- Ge₃C (C2/m): optB86b-vdW (remark: doubtful: it includes the strain energy of another functional's geometry) formation energy 0.43 eV/atom
- IrPdSi₂ (Pmc2₁): r²SCAN+rVV10 formation energy -0.66 eV/atom